formula  symmetry  case  theory  remark  result
alpha-quartz SiO2  P3221  Ir on Si's site, net spin 2 μB at charge +1 and 3 μB at charge 0, in a metastable form at charge +1  HSE06 + one-dimensional multiphonon theory  from an extrapolated curve; such values missed their lab check badly, and real capture can be far faster  direct multiphonon-emission cross section for valence-band hole capture at room temperature, q = 0 8.7e-17 cm²; direct multiphonon-emission cross section for valence-band hole capture at 150 K, q = 0 5.2e-17 cm²; direct multiphonon-emission cross section for valence-band hole capture at 450 K, q = 0 1.3e-16 cm²; direct multiphonon rate coefficient for hole capture at room temperature into the defect with initial charge q = 0 4.9e-10 cm³/s; local Arrhenius activation energy of the cross-section for capturing a hole at charge 0, near 300 K 0.02 eV
HfO2  Pca21  Ta on Hf's site, net spin 0 μB at charge -3 and 1 μB at charge -4  DD-r²SCAN + one-dimensional multiphonon theory with HSE06 coupling  the repulsion is overstated; such values missed their lab check badly, and real capture can be far faster  direct multiphonon electron capture cross-section at room temperature, charge state -3 2.7e-19 cm²
wurtzite gallium mononitride  P63mc  substitutional Rh on the Ga site, net magnetization 0 μB (q = +2), 1 μB (q = +1)  r²SCAN + one-dimensional multiphonon theory with HSE06 coupling  such values missed their lab check badly, and real capture can be far faster  direct multiphonon-emission cross section for valence-band hole capture at room temperature, q = +1 6.3e-17 cm²
4H-carborundum  P63mc  complex of the Si vacancy and substitutional P on the C site, hexagonal (h) Si site and quasicubic (k) C site, spin moment 0 μB (q = -1) and 1 μB (q = -2), metastable at q = -2  HSE06 + one-dimensional multiphonon theory  the same atoms are lower as another defect; such values missed their lab check badly, and real capture can be far faster  direct multiphonon electron capture cross-section at room temperature, charge state -1 8.6e-17 cm²; direct multiphonon electron capture cross-section at 150 K, charge state -1 2.9e-17 cm²; direct multiphonon electron capture cross-section at 450 K, charge state -1 1.3e-16 cm²; electron capture coefficient Cn at room temperature by direct multiphonon capture, initial charge state -1 1.7e-09 cm³/s; Ea of the electron capture cross section around 300 K, defect initially in charge state -1 0.03 eV
beta-trisilicon tetranitride  -  substitutional Au on the Si site, net magnetization 2 μB (q = +1), 1 μB (q = 0)  r²SCAN + one-dimensional multiphonon theory with HSE06 coupling  the spin is unsure; such values missed their lab check badly, and real capture can be far faster  direct multiphonon-emission cross section for valence-band hole capture at room temperature, q = 0 2.7e-16 cm²
diamond cubic Si  Fd-3m  interstitial Ge, net spin 0 μB at charge +2 and 1 μB at charge +1  DD-r²SCAN + one-dimensional multiphonon theory with HSE06 coupling  one charge is never the lowest (negative U); other routes probably dominate; such values missed their lab check badly, and real capture can be far faster  direct multiphonon-emission cross section for valence-band hole capture at room temperature, q = +1 1.7e-19 cm²